{"compound": "C14 HfFe2", "space_group": "P6_3/mmc, No. 194", "method": "r²SCAN", "lattice constant a [Å]": 4.983, "lattice constant c [Å]": 8.103, "density [g/cm³]": 11.06, "mean distance to the nearest neighbour [Å]": 2.620, "shortest distance between two atoms [Å]": 2.476, "measured": "a = 4.978, c = 8.137 Å (MgZn2 type (C14))"}
{"compound": "Ga4PBi3", "space_group": "P-43m, No. 215", "method": "GGA-PBEsol", "energy of formation [eV per atom]": 0.01}
{"compound": "Mg4IrPtSi2", "space_group": "P-6m2, No. 187", "system": "neutral Pt vacancy, 32-atom simulation cell, with respect to the elemental phases", "method": "r²SCAN", "remark": "doubtful", "defect formation energy [eV]": 4.53}
{"compound": "Mg5Zr4", "system": "(101)-oriented slab, ~8 Å slab cut parallel to {103} of the tetragonal parent structure, with In occupying the outermost Mg sites", "method": "vdW-DF3-opt1", "density of states within about 0.2 eV of the Fermi level [states/eV per atom]": 0.869}
{"compound": "Y4SiPTeSe", "space_group": "P2/m, No. 10", "method": "HSE", "energy of formation [eV per atom]": -1.67}
{"compound": "SrLaO", "space_group": "P-1, No. 2", "method": "r²SCAN", "lattice constant a [Å]": 4.160, "lattice constant b [Å]": 8.235, "lattice constant c [Å]": 13.47}
{"compound": "NbRhSb (110) surface", "space_group": "F-43m, No. 216", "system": "thickness t = 10.9 Å", "method": "GGA-PBEsol", "surface energy [J/m²]": 1.19}
{"compound": "ZrPS (100) surface", "space_group": "P4/nmm, No. 129", "system": "thickness t = 5.3 Å", "method": "mBEEF", "work function [eV]": 4.14}
{"compound": "GaAl2B2As5 (11-20) surface", "space_group": "R3m, No. 160", "system": "thickness t = 5.6 Å", "method": "r²SCAN", "work function [eV]": 5.22}
{"compound": "Cu2SiTe3", "space_group": "Cc", "system": "(010) surface, 12.5 Å film", "method": "HISS", "ionization potential [eV]": 5.69}
{"compound": "V6Ga2C (101) surface", "space_group": "I4/mmm, No. 139", "system": "thickness t = 13.2 Å", "method": "SG4", "remark": "doubtful: it includes the strain energy of another functional's geometry", "surface energy [J/m²]": 2.61}
{"compound": "TiPtSe4", "space_group": "C2/m", "system": "sheet, 3 layers", "method": "rVV10", "electron affinity [eV]": 5.06}
{"compound": "MgSc2Ir", "system": "(110)-oriented slab, approximately 9 Å thick, indexed in the ordered unit cell, with Rh on the outermost Ir sites", "method": "mBEEF", "density of states within about 0.2 eV of the Fermi level [states/eV per atom]": 0.839}
{"compound": "CoAgCu (100) surface", "space_group": "C2/m, No. 12", "system": "thickness t = 11.9 Å", "method": "r²SCAN", "mean distance to the nearest neighbour [Å]": 2.488, "distance between the film's outermost nuclei [Å]": 10.80, "shortest distance between two atoms [Å]": 2.346}
{"compound": "Cs2KMoCl6", "space_group": "Fm-3m", "method": "LDA", "remark": "doubtful: it includes the strain energy of another functional's geometry", "energy of formation [eV per atom]": -1.71}
{"compound": "SnGe4Te5 (010) surface", "space_group": "Cm, No. 8", "system": "thickness t = 4.2 Å", "method": "rev-vdW-DF2", "electron affinity [eV]": 3.99}
{"compound": "Zn13Al2", "space_group": "R-3m, No. 166", "system": "neutral Al antisite on the Zn site (9-fold site), 30-atom supercell, Zn-rich conditions", "method": "r²SCAN", "remark": "doubtful: the cells may differ in a second way, such as a distortion that only some of them made, so their differences needn't come from the stated change", "defect formation energy [eV]": -0.81}
{"compound": "Fr2WF6", "space_group": "Fm-3m", "system": "Sb substituting for W, 1 in 4", "method": "r²SCAN", "substitution energy [eV]": -1.30}
{"compound": "Y2ScRh3", "space_group": "P4/mmm", "method": "PET-MAD-S 1.6 (machine-learned potential)", "volume [Å³ per atom]": 18.8}
{"compound": "Mg5VRh6", "space_group": "Cmmm", "system": "(010) surface, 19.4 Å film", "method": "r²SCAN", "surface energy [J/m²]": 1.53}
{"compound": "TaNbMoP3", "space_group": "P3m1", "system": "Hf substituting for Ta, 1 in 4", "method": "HSE", "remark": "doubtful: it includes the strain energy of another functional's geometry", "substitution energy [eV]": -0.43}
{"compound": "Cd2Sn2PSb3", "space_group": "C2, No. 5", "system": "neutral P vacancy, 32-atom simulation cell, with respect to the elemental phases", "method": "HSE", "remark": "doubtful: it includes the strain energy of another functional's geometry", "defect formation energy [eV]": 1.70}
{"compound": "SrCuGaN (100) surface", "space_group": "P4/nmm, No. 129", "system": "thickness t = 7.5 Å", "method": "r²SCAN", "surface energy [J/m²]": 1.00}
{"compound": "Cu8GaSi2", "space_group": "Immm, No. 71", "method": "HSE", "calculated band gap [eV]": 0.00}